formula & case & method & van der Waals footprint of the molecules as a fraction of the surface area & widest opening diameter [angstrom] & mean z_top of the molecules above the surface [angstrom] \\
\hline
bare Cu(111) surface & inhibitor layer of octylphosphonic acid (bound by OctPO3H2 → PC8H18O3* + ½ H2), in-plane cell area 1.48 nm², areal density of 0.7 molecules/nm² & r2SCAN+rVV10 & 0.41 & 8.1 & 4.5 \\